First-principles data

1. ordered W0.75Mo0.25 (R-3m): r2SCAN unscreened plasma energy of free electrons 7.62 eV, lowest plasmon 10.60 eV, sunlight absorbed by an opaque piece 37 %, daylight through a 10 nm film 16 %, width of hyperbolic range 0.00 eV, mean interband ε2 from 800 to 2500 nm 20
2. Mn6FePt (P4/mmm): r2SCAN unscreened plasma energy of free electrons 3.67 eV, least unscreened plasma energy over polarisations 3.46 eV, lowest plasmon 11.74 eV, sunlight absorbed by an opaque piece 45 %, daylight through a 10 nm film 21 %, width of hyperbolic range 0.00 eV
3. BaMg6Zn6 (Immm): r2SCAN unscreened plasma energy of free electrons 4.65 eV, least unscreened plasma energy over polarisations 3.77 eV, lowest plasmon 11.09 eV, plasmonic quality −ε1/ε2 at 633 nm 1.1, sunlight absorbed by an opaque piece 22 %, daylight through a 10 nm film 17 %
4. Y2Zn5Ge (Cmcm): r2SCAN unscreened plasma energy of free electrons 3.31 eV, least unscreened plasma energy over polarisations 2.08 eV, lowest plasmon 13.95 eV, plasmonic quality −ε1/ε2 at 633 nm 0.06, sunlight absorbed by an opaque piece 43 %, daylight through a 10 nm film 25 %
5. YRhGa (Pnma): r2SCAN unscreened plasma energy of free electrons 3.03 eV, least unscreened plasma energy over polarisations 2.56 eV, lowest plasmon 14.38 eV, sunlight absorbed by an opaque piece 46 %, daylight through a 10 nm film 25 %, width of hyperbolic range 0.00 eV
6. MgHfNiRh (F-43m): r2SCAN unscreened plasma energy of free electrons 5.45 eV, lowest plasmon 14.51 eV, sunlight absorbed by an opaque piece 41 %, daylight through a 10 nm film 39 %, mean interband ε2 from 800 to 2500 nm 25
7. YScB12 (P4/mmm): r2SCAN unscreened plasma energy of free electrons 4.79 eV, least unscreened plasma energy over polarisations 4.54 eV, lowest plasmon 1.73 eV, width of clear window above plasmon 0.00 eV, sunlight absorbed by an opaque piece 53 %, daylight through a 10 nm film 61 %
8. ScMgIrZn (F-43m): r2SCAN unscreened plasma energy of free electrons 5.79 eV, lowest plasmon 13.82 eV, plasmonic quality −ε1/ε2 at 633 nm 0.35, sunlight absorbed by an opaque piece 40 %, daylight through a 10 nm film 43 %, mean interband ε2 from 800 to 2500 nm 26
9. Y2IrPd3In2 (P3m1): r2SCAN unscreened plasma energy of free electrons 4.31 eV, least unscreened plasma energy over polarisations 3.54 eV, lowest plasmon 12.06 eV, plasmonic quality −ε1/ε2 at 633 nm 0.39, sunlight absorbed by an opaque piece 38 %, daylight through a 10 nm film 33 %
10. HfZr2TaN4 (P2/m): r2SCAN unscreened plasma energy of free electrons 8.39 eV, least unscreened plasma energy over polarisations 7.74 eV, lowest plasmon 3.67 eV, width of clear window above plasmon 0.00 eV, plasmonic quality −ε1/ε2 at 633 nm 5.6, sunlight absorbed by an opaque piece 10 %
11. AgNi2AuO4 (P-6m2): r2SCAN+U unscreened plasma energy of free electrons 3.39 eV, least unscreened plasma energy over polarisations 2.36 eV, lowest plasmon 1.51 eV, width of clear window above plasmon 0.00 eV, sunlight absorbed by an opaque piece 61 %, daylight through a 10 nm film 70 %
12. Ca2PdAl (R3m): r2SCAN+rVV10 unscreened plasma energy of free electrons 4.82 eV, least unscreened plasma energy over polarisations 4.44 eV, lowest plasmon 8.76 eV, plasmonic quality −ε1/ε2 at 633 nm 2.0, sunlight absorbed by an opaque piece 27 %, daylight through a 10 nm film 61 %
13. HfTiFeCo (F-43m): r2SCAN unscreened plasma energy of free electrons 4.43 eV, lowest plasmon 15.23 eV, sunlight absorbed by an opaque piece 46 %, daylight through a 10 nm film 19 %, mean interband ε2 from 800 to 2500 nm 17
14. SrLa4Pd4 (I4/m): r2SCAN unscreened plasma energy of free electrons 2.93 eV, least unscreened plasma energy over polarisations 2.50 eV, lowest plasmon 10.55 eV, plasmonic quality −ε1/ε2 at 633 nm 0.45, sunlight absorbed by an opaque piece 44 %, daylight through a 10 nm film 41 %
15. HfMoAl (Amm2): r2SCAN unscreened plasma energy of free electrons 2.45 eV, least unscreened plasma energy over polarisations 2.28 eV, plasmonic quality −ε1/ε2 at 633 nm 0.08, sunlight absorbed by an opaque piece 39 %, daylight through a 10 nm film 18 %, mean interband ε2 from 800 to 2500 nm 49
16. Zr5Mn4Fe (P4/mmm): r2SCAN unscreened plasma energy of free electrons 4.76 eV, least unscreened plasma energy over polarisations 3.70 eV, lowest plasmon 16.01 eV, plasmonic quality −ε1/ε2 at 633 nm 0.10, sunlight absorbed by an opaque piece 41 %, daylight through a 10 nm film 35 %
17. Mg2MnNi3 (P63/mmc): r2SCAN unscreened plasma energy of free electrons 3.87 eV, least unscreened plasma energy over polarisations 3.68 eV, lowest plasmon 12.09 eV, plasmonic quality −ε1/ε2 at 633 nm 0.33, sunlight absorbed by an opaque piece 39 %, daylight through a 10 nm film 25 %
18. Sc4RuRh3 (Pmmm): r2SCAN unscreened plasma energy of free electrons 4.81 eV, least unscreened plasma energy over polarisations 4.65 eV, lowest plasmon 11.04 eV, plasmonic quality −ε1/ε2 at 633 nm 0.51, sunlight absorbed by an opaque piece 41 %, daylight through a 10 nm film 43 %
19. Mg3RhAg2 (P-3m1): r2SCAN unscreened plasma energy of free electrons 5.90 eV, least unscreened plasma energy over polarisations 5.35 eV, lowest plasmon 10.16 eV, plasmonic quality −ε1/ε2 at 633 nm 1.0, sunlight absorbed by an opaque piece 25 %, daylight through a 10 nm film 34 %
20. ZrCu2Ga3 (Cmmm): r2SCAN unscreened plasma energy of free electrons 5.72 eV, least unscreened plasma energy over polarisations 4.15 eV, lowest plasmon 15.12 eV, sunlight absorbed by an opaque piece 41 %, daylight through a 10 nm film 21 %, width of hyperbolic range 0.00 eV
21. Zr2IrGa (P21/m): r2SCAN unscreened plasma energy of free electrons 2.75 eV, least unscreened plasma energy over polarisations 2.17 eV, sunlight absorbed by an opaque piece 46 %, daylight through a 10 nm film 24 %, mean interband ε2 from 800 to 2500 nm 34
22. Sc2MgRh (Fm-3m): r2SCAN unscreened plasma energy of free electrons 4.05 eV, lowest plasmon 6.78 eV, sunlight absorbed by an opaque piece 50 %, daylight through a 10 nm film 38 %, mean interband ε2 from 800 to 2500 nm 24
23. Sc3NbCo4 (I4/mmm): r2SCAN unscreened plasma energy of free electrons 3.71 eV, least unscreened plasma energy over polarisations 3.50 eV, lowest plasmon 14.43 eV, sunlight absorbed by an opaque piece 48 %, daylight through a 10 nm film 20 %, width of hyperbolic range 0.00 eV
24. Sc3Au2 (P4/mbm): r2SCAN unscreened plasma energy of free electrons 2.18 eV, least unscreened plasma energy over polarisations 1.85 eV, lowest plasmon 11.93 eV, plasmonic quality −ε1/ε2 at 633 nm 0.59, sunlight absorbed by an opaque piece 42 %, daylight through a 10 nm film 39 %
25. La4InSnN (Cmcm): r2SCAN unscreened plasma energy of free electrons 1.46 eV, least unscreened plasma energy over polarisations 1.37 eV, lowest plasmon 11.26 eV, sunlight absorbed by an opaque piece 53 %, daylight through a 10 nm film 37 %, width of hyperbolic range 0.00 eV
26. 1T-NiTe2 (P-3m1): r2SCAN+rVV10 unscreened plasma energy of free electrons 4.98 eV, least unscreened plasma energy over polarisations 4.90 eV, lowest plasmon 18.46 eV, plasmonic quality −ε1/ε2 at 633 nm 0.60, sunlight absorbed by an opaque piece 33 %, daylight through a 10 nm film 25 %
27. SrY3Al8 (P3m1): r2SCAN unscreened plasma energy of free electrons 3.76 eV, least unscreened plasma energy over polarisations 3.53 eV, lowest plasmon 13.83 eV, sunlight absorbed by an opaque piece 40 %, daylight through a 10 nm film 20 %, width of hyperbolic range 0.00 eV
28. HfZrCu (Cmcm): r2SCAN unscreened plasma energy of free electrons 3.57 eV, least unscreened plasma energy over polarisations 3.16 eV, lowest plasmon 15.73 eV, sunlight absorbed by an opaque piece 41 %, daylight through a 10 nm film 21 %, width of hyperbolic range 0.00 eV
29. LiSrGe2 (Pnma): r2SCAN unscreened plasma energy of free electrons 3.13 eV, least unscreened plasma energy over polarisations 1.37 eV, lowest plasmon 1.30 eV, interband onset 0.43 eV, width of clear window above plasmon 0.00 eV, sunlight absorbed by an opaque piece 61 %
30. Zr6C2ON3 (C2/m): r2SCAN unscreened plasma energy of free electrons 4.99 eV, least unscreened plasma energy over polarisations 4.01 eV, lowest plasmon 2.76 eV, width of clear window above plasmon 0.00 eV, plasmonic quality −ε1/ε2 at 633 nm 2.0, sunlight absorbed by an opaque piece 29 %
31. Ti2Sn (Cmcm): r2SCAN unscreened plasma energy of free electrons 2.26 eV, least unscreened plasma energy over polarisations 1.89 eV, lowest plasmon 16.32 eV, sunlight absorbed by an opaque piece 46 %, daylight through a 10 nm film 24 %, width of hyperbolic range 0.00 eV
32. Sc4AuSiC2 (P-6m2): r2SCAN unscreened plasma energy of free electrons 3.35 eV, least unscreened plasma energy over polarisations 1.13 eV, lowest plasmon 12.61 eV, sunlight absorbed by an opaque piece 48 %, daylight through a 10 nm film 22 %, width of hyperbolic range 0.28 eV